Calculated properties

LAK on r²SCAN geometries predicts that an O atom (bonded to 2 In and 1 Ga at 1.89 to 2.16 Å) in amorphous InGaZnO4 of low density (5.53 g/cm³) (defect-free, quenched sample 6) (remark: such values missed their lab check; a learned potential made the glass) has a quadrupole coupling C_Q of ¹⁷O of 4.64 MHz.